crystal  system  functional  remark  indium-115 quadrupolar coupling C_Q [MHz]  quadrupolar asymmetry parameter η_Q
amorphous InGaZnO4 (cooled at 270 K/ps)  In atom (with a share of the trapped electrons; neighbours O at 2.16, 2.19, 2.19, 2.25 and 2.55 Å; nearest metal Zn at 2.63 Å; 2.0 Å from the defect) at an O vacancy (charge 0; the missing O was bonded to 1 In, 1 Ga and 2 Zn; nearest metals Zn at 1.8 Å, Ga at 1.9 Å, In at 2.0 Å, Zn at 2.5 Å and Zn at 3.7 Å)  HSE06 on r²SCAN geometries  such values missed their lab check, which had only other elements; a learned potential made the glass  -197  0.86